{"compound": "AcCd2BiO6", "space_group": "R3", "system": "-3.6% biaxial strain in the (0001) plane, other dimensions held", "method": "mBJ", "theoretical minimum direct energy gap [eV]": 2.671}
{"compound": "orthorhombic Ga2 Ge1 Mg1 N4", "space_group": "Pmm2", "system": "on the lattice of MgGa2SnN4", "method": "DFT-LDA", "theoretical minimum direct energy gap [eV]": 0.659}
{"compound": "orthorhombic Cu2 S2 Se2 Si1 Zn1", "space_group": "Fmm2", "system": "at 4 GPa", "method": "r²SCAN", "theoretical minimum direct energy gap [eV]": 1.435}
{"compound": "monoclinic H2 N1 Tl1", "space_group": "P21/m", "system": "+1% biaxial strain in the (001) plane", "method": "vdW-DF2", "remark": "doubtful: a label or description may not fit the structure that was computed", "theoretical minimum direct energy gap [eV]": 1.119}
{"compound": "monoclinic C1 K2 O3", "space_group": "P21/m", "system": "on the lattice of Ag2CO3", "method": "r²SCAN", "theoretical minimum direct energy gap [eV]": 5.856}
{"compound": "rhombohedral Cl1 H1 S1 Ti1", "space_group": "R3m", "method": "rev-vdW-DF2", "theoretical minimum direct energy gap [eV]": 1.371}
{"compound": "orthorhombic C4H12Si", "space_group": "Pnma", "method": "HSE06+D3(BJ)", "theoretical minimum direct energy gap [eV]": 7.209, "hole effective mass m_h* harmonically averaged over directions [m_0]": 2.133}
{"compound": "monoclinic Bi2 S3", "space_group": "P21/m", "method": "PBEsol0", "theoretical minimum direct energy gap [eV]": 2.446, "median of the optical transition energies [eV]": 4.676, "measured": "Bi2 S3 (Pnma): smallest direct gap = 1.7 eV (electrodeposited film)"}
{"compound": "rhombohedral Li6 O6 W1", "space_group": "R-3", "method": "DFT-LDA", "theoretical minimum direct energy gap [eV]": 3.409}
{"compound": "half-Heusler YNiBi", "system": "+2% biaxial strain in the (001) plane", "method": "HSEsol", "theoretical minimum direct energy gap [eV]": 0.786}
{"compound": "NaLaZr2O6", "space_group": "R3", "method": "DD-r2SCANH", "theoretical minimum direct energy gap [eV]": 6.436}
{"compound": "Rb2LiRhF6", "space_group": "Fm-3m", "method": "BLYP", "theoretical minimum direct energy gap [eV]": 1.989}